Simulation summary

formula & symmetry & case & theory & electron affinity [eV] \\
\hline
Cs$_{5}$H$_{4}$Br & C2/m & (100) facet, t$_{film}$ = 13.2 Å & BEEF-vdW & 1.48 \\
lanthanum diselenide & P2$_{1}$/c & (001) facet, t$_{film}$ = 12.6 Å & DFT-LDA & 3.90 \\
Cd$_{2}$MgSSe$_{2}$ & Cmc2$_{1}$ & (010) facet, t$_{film}$ = 3.6 Å & r2SCAN meta-GGA & 3.33 \\
OsCoF$_{6}$ & R$\bar{3}$ & (11$\bar{2}$0) facet, t$_{film}$ = 10.4 Å & GGA-PBEsol & 6.67 \\
bismuth oxysulphide & Pnnm & (100) facet, t$_{film}$ = 5.7 Å & r²SCAN+rVV10 & 3.98 \\
SnGe4S2Te3 & R3m & (11-20) surface, 4.1 Å film & HSE06 hybrid DFT & 3.73 \\
Mg$_{2}$CaS$_{3}$ & Immm & (010) facet, t$_{film}$ = 5.4 Å & SCAN+rVV10 & 1.81 \\
VSCl & C2/m & sheet, 1 layer & r2SCAN meta-GGA & 5.15 \\